Ti3AlC2 (space group P63/mmc) / DFT-LDA / density of states within about 0.4 eV of the Fermi energy: 0.328 states/eV per atom
WMo3S6Se2 (space group No. 8) / r²SCAN+D3(BJ) / cell length a: 25.69 angstrom / unit cell dimension b: 3.201 angstrom / c-axis length: 5.541 angstrom / crystal density: 6.133 g/cm^3 / average nearest-neighbor distance ⟨dNN⟩: 2.421 angstrom / lattice parameter β (conventional cell): 102.3 degrees
ZnHgS2 (space group P-4m2), on the lattice of CdHgS2 / GW (G0W0 from PBE) / calculated band gap Eg: 0.8 eV
LiVO2 (lithium vanadium oxide) (space group No. 166), -3% strain applied along the [0001] axis / DFT (PBEsol) / mean ε_trans: 0.626 %
Cr2Fe2C (chromium iron carbide) (space group No. 123) / PET-OMat-S (machine-learned potential) / mean atomic volume: 10 Å³/atom
In2AlAs2Sb (space group No. 156), under 1 GPa / r2SCAN meta-GGA / ΔV/V0: -1.717 %
InAgZr2O6 (space group I-42m) / MACE-MPA-0 (machine-learned potential) (remark: without LO-TO splitting) / highest-frequency Γ mode without LO–TO splitting: 754 cm⁻¹
Mn (space group No. 69), under 10 GPa / DFT (PBE) / density of states within about 0.4 eV of the Fermi energy: 1.670 states/eV per atom / max. atomic spin moment ms: 1.207 Bohr magnetons; vs lab value: Mn (α, I-43m) at ambient pressure: ordered moment = 0.5 μB (for Mn, neutron diffraction)